Task: estimate the HSE06 on r2SCAN geometries result for a Zn atom (bonded to 4 O at 1.97 to 2.04 Å) in amorphous InGaZnO<sub>4</sub> with a low mass density of 4.75 g cm⁻³ (defect-free quenched configuration #4) (remark: such values missed their lab check; a learned potential made the glass).
Answer: ⁶⁷Zn C_Q 12.0 MHz